First-principles data

[r2SCAN+rVV10] PtGe₅As₂ in P1̄, (011) slab: work function = 4.86 eV
[DFT-r2SCAN] MgNi₈In₃N₂ in P2/m, (001) slab, no spin: work function = 4.28 eV
[r2SCAN+D4] Y₂Cu₂O₂(OH)SeS in R3̄m, (0001) slab: work function = 1.35 eV
[DFT-r2SCAN] NiPbBi₂ in Pnma, (101) slab, no spin: work function = 3.79 eV